DFT results

Formula & Symmetry & System & Method & avg. NN distance r$_{NN}$ [Å] & Thickness t measured between outermost atomic centres [Å] & Lattice parameter a [Å] & b lattice parameter [Å] \\
\hline
monoclinic ordered W$_{0.5}$Mo$_{0.5}$O$_{2}$ & Cm, no. 8 & two-dimensional (2D) nanosheet, 1L & PBE+D3(BJ) & 2.038 & 2.470 & 2.825 & 4.894 \\